Calculated properties

* baddeleyite-type HfO2, complex of hafnium-site strontium and interstitial lithium, charge 0, spin 1/2, about C1 symmetry, nucleus: Hf with 7 O at 2.02 to 2.70 Å and 1 Li at 2.57 Å, 2.7 Å from the atom with the most spin: hybrid DFT (HSE06) (remark: this charge is never the stable one; the isotropic part lacks core polarization) smallest-magnitude principal value of the ¹⁷⁷Hf hyperfine tensor -15.2 MHz, intermediate-magnitude principal value of the ¹⁷⁷Hf hyperfine tensor -15.8 MHz, hafnium-177 hyperfine interaction tensor eigenvalue farthest from zero -16.7 MHz